Calculated properties

GW (G0W0 from PBE) predicts that TlGeI<sub>3</sub> (R3m, no. 160) (uniaxial strain ∥ [0001]: -0.8%) has a theoretical direct band gap of 1.381 eV.
HSE06@PBE gives ZnHgPb<sub>6</sub>Te<sub>8</sub> (P2/m, no. 10) a theoretical direct band gap of 0.888 eV.